Computed values

| formula | system | functional | remark | result |
|---|---|---|---|---|
| Si-substituted wurtzite ZnO (cation-site fraction 4.17%) with compensating cation vacancies (cation-site fraction 4.17%) | unstressed single-domain crystal, disorder represented by a single Zn44Si2O48 quasirandom cell | PBEsol | not checked against measurements | C11 177 GPa; C12 103 GPa; C13 91 GPa; C33 192 GPa; C44 34 GPa |
| wurtzite AlN with Zn on 8.33% of the cation sites and Si on 8.33% of the cation sites | (0001) film at +3% biaxial strain, one quasi-random Al40Zn4Si4N48 cell, single domain | r2SCAN+rVV10 | not checked against measurements | C11 340 GPa; C12 96 GPa; C13 104 GPa; C33 294 GPa; C44 125 GPa |
| wurtzite polymorph of GaN | (0001) film with εxx = εyy = -1% in the film plane, single domain | r2SCAN+rVV10 | not checked against measurements | C11 382 GPa; C12 153 GPa; C13 103 GPa; C33 426 GPa; C44 95 GPa |
| HfO2 in the polar orthorhombic Pca2_1 phase | coherently strained (001) film, 0% biaxial, single ferroelectric domain, 1-axis long, 3-axis parallel to the fluorite-referenced polarization | LDA | not checked against measurements | C11 434 GPa; C22 420 GPa; C33 404 GPa; C23 141 GPa; C13 136 GPa; C12 174 GPa |
| polar orthorhombic (Pca21) ZrO2 with Ba on 6.25% of the cation sites and compensating vacancies on 3.12% of the O sites | (111) film at +2% biaxial strain, one quasi-random Zr30Ba2O62 cell, single domain, axis 1 the long one and 3 along the polarization as counted from fluorite | PBEsol | not checked against measurements; the polar phase is strongly distorted | C11 243 GPa; C22 305 GPa; C33 315 GPa; C23 86 GPa; C13 66 GPa; C12 75 GPa |
| polar o-HfO2 with 6.25% of the cations replaced by Co and 3.12% of the O sites left vacant as compensation | stress-free, one Hf30Co2O62 SQS, monodomain, 1 = long axis, 3 = polarization direction with fluorite as the nonpolar reference | r2SCAN+rVV10 | not checked against measurements | C11 367 GPa; C22 382 GPa; C33 392 GPa; C23 129 GPa; C13 114 GPa; C12 141 GPa |
| wurtzite Al0.75Sc0.25N with Lu on 2.08% of the cation sites | stress-free, one quasi-random Al35Sc12LuN48 cell, single domain | r2SCAN | not checked against measurements | C11 324 GPa; C12 144 GPa; C13 127 GPa; C33 247 GPa; C44 104 GPa |
| In-doped wurtzite AlN with In on 16.7% of cation sites | unstressed single-domain crystal, disorder represented by a single Al40In8N48 quasirandom cell | LDA | not checked against measurements | C11 357 GPa; C12 137 GPa; C13 110 GPa; C33 355 GPa; C44 99 GPa |
| polar orthorhombic (Pca21) HfO2 with Lu on 6.25% of the cation sites and Nb on 6.25% of the cation sites | stress-free, one Hf28Lu2Nb2O64 SQS, monodomain, 1 = long axis, 3 = polarization direction with fluorite as the nonpolar reference | HSE06 | not checked against measurements | C11 358 GPa; C22 411 GPa; C33 404 GPa; C23 130 GPa; C13 101 GPa; C12 135 GPa |
| Dy-doped wurtzite AlN with Dy on 8.33% of cation sites | unstressed single-domain crystal, disorder represented by a single Al44Dy4N48 quasirandom cell | HSE06 | not checked against measurements | C11 357 GPa; C12 140 GPa; C13 117 GPa; C33 328 GPa; C44 109 GPa |
| (Mg, Ti)-codoped w-AlN with Mg on 16.7% and Ti on 16.7% of cation sites | (0001)-oriented film at -1% biaxial strain, single Al32Mg8Ti8N48 special quasirandom structure, monodomain | PBEsol | not checked against measurements | C11 321 GPa; C12 145 GPa; C13 120 GPa; C33 265 GPa; C44 88 GPa |
| Ca-doped wurtzite ZnO with Ca on 4.17% of cation sites | unstressed single-domain crystal, disorder represented by a single Zn46Ca2O48 quasirandom cell | HSE06 | not checked against measurements | C11 206 GPa; C12 118 GPa; C13 104 GPa; C33 204 GPa; C44 42 GPa |
| Sc-doped wurtzite GaN with Sc on 25% of cation sites | (0001)-oriented film at -1% biaxial strain, single Ga36Sc12N48 special quasirandom structure, monodomain | PBEsol | not checked against measurements | C11 296 GPa; C12 145 GPa; C13 120 GPa; C33 278 GPa; C44 72 GPa |
| ZrO2 (Pca2₁) doped with Ce at 6.25% of the cation sublattice | Zr30Ce2O64 SQS (one configuration), (001) film, in-plane strain -3% biaxial, single domain, long axis labelled 1, polarization axis labelled 3 with its sense taken from the fluorite parent | r2SCAN | not checked against measurements | C11 445 GPa; C22 386 GPa; C33 417 GPa; C23 160 GPa; C13 145 GPa; C12 209 GPa |
| AlN:As (wurtzite, 8.33% of anion sites substituted) | σ = 0, Al48N44As4 supercell, monodomain | HSE06 | not checked against measurements | C11 357 GPa; C12 131 GPa; C13 95 GPa; C33 364 GPa; C44 106 GPa |
| (Zn, Ge)-codoped w-GaN with Zn on 16.7% and Ge on 16.7% of cation sites | unstressed single-domain crystal, disorder represented by a single Ga32Zn8Ge8N48 quasirandom cell | r2SCAN+rVV10 | not checked against measurements | C11 343 GPa; C12 132 GPa; C13 97 GPa; C33 381 GPa; C44 90 GPa |